## Mg8Au3Bi2 in Cmmm, neutral Mg vacancy (11-fold site), 26-atom cell
mBEEF results
density of states within about 0.4 eV of the Fermi level: 0.319 states/eV per atom

## monoclinic MnRuBi2P2 in Pm
DFT (r2SCAN) results
density of states within about 0.4 eV of the Fermi level: 0.372 states/eV per atom
spin polarisation near the Fermi level: 0.59 %
largest spin moment on one atom: 3.407 μB